Y2O2Se (space group I4/mmm); r²SCAN+rVV10; computed E_gap: 2.63 eV
CoCr2Se4 (space group C2/m); r²SCAN; compression modulus: 67 GPa
Cu5Zn2Ge (space group I4/mmm); r²SCAN; compression modulus: 138 GPa
Au2YSi2 (space group I4/mmm); r²SCAN; ratio of the second-largest to the largest principal plasma energy: 1; solar absorptance α_s (flat surface): 45 %; luminous transmittance in daylight (10 nm film): 24 %; −Re(ε)/Im(ε) at a wavelength of 633 nm: 0.00; reflectivity R(λ = 633 nm): 47 %; reflectivity difference ΔR between polarisations at λ = 633 nm: 5 points